amorphous InGaZnO4 quenched at 270 K/ps, Zn atom (bonded to 4 O at 1.90 to 2.05 Å), defect-free, quenched sample 2 by r2SCAN meta-GGA (remark: such values missed their lab check; a learned potential made the glass) → ⁶⁷Zn NQCC (C_Q) -19.5 MHz, ηQ 0.67